Simulation summary

We ran DFT (r2SCAN) on CuPt₃O₆ in Cmmm, orthorhombic and found that its size of the spin moment per copper atom with spin-orbit interaction included is 0.56 μ_B and its net spin magnetic moment including spin–orbit interaction is 0.80 μB per formula unit.
We ran DFT (r2SCAN) on Tl3AcOs2O9 in P-3m1 and found that its size of the spin moment per osmium atom with spin-orbit interaction included is 0.47 μ_B.
When K3NpZr2S6 in C2/m is calculated with DFT (r2SCAN), the size of the spin moment per neptunium atom with spin-orbit interaction included is 3.36 μ_B and the size of the spin moment per zirconium atom with spin-orbit interaction included is 0.31 μ_B.
When BaNiIO₆ in P312, trigonal is calculated with DFT (r2SCAN), the size of the spin moment per nickel atom with spin-orbit interaction included is 0.86 μ_B and the net spin magnetic moment including spin–orbit interaction is 1.00 μB per formula unit.